orthorhombic Ag2Sr3O5 [Immm, No. 71]
functional: r²SCAN
shortest Ag–O distance: 2.09 angstrom
shortest Sr–O distance: 2.45 angstrom

parageorgbokiite (Cu5O8Se2Cl2)
functional: r²SCAN+U
shortest Se–O distance: 1.68 angstrom
shortest Cu–O distance: 1.92 angstrom
shortest Cu–Cl distance: 2.26 angstrom